At the r²SCAN+rVV10 level, rhombohedral TlHoTe2 (space group R-3m) (remark: 4f moments left out) shows a net magnetization of 0.0 μB per atom. According to DFT (r2SCAN), monoclinic TlSc15Ta16O64 (space group C2) has a net magnetization of 0.0 μB per atom. According to DFT (r2SCAN), rhombohedral TiTa4S10 (space group R3m) (remark: the magnetic order is undecided) has a net magnetization of 0.2 μB per atom. According to DFT (r2SCAN), W23ReN48 (space group C222) has a net magnetization of 0.0 μB per atom. According to DFT (r2SCAN), orthorhombic ErPt (space group Pnma) (remark: 4f moments left out) has a net magnetization of 0.0 μB per atom. At the r²SCAN+rVV10 level, monoclinic Cu2CdSiSe2S2 (space group C2) shows a net magnetization of 0.0 μB per atom. At the DFT (r2SCAN) level, InAlO3 (space group R-3) shows a net magnetization of 0.0 μB per atom. At the DFT (r2SCAN) level, tetragonal bilayer strontium ruthenate (Sr3Ru2O7) (space group I4/mmm) (remark: the magnetic order is undecided) shows a net magnetization of 0.3 μB per atom.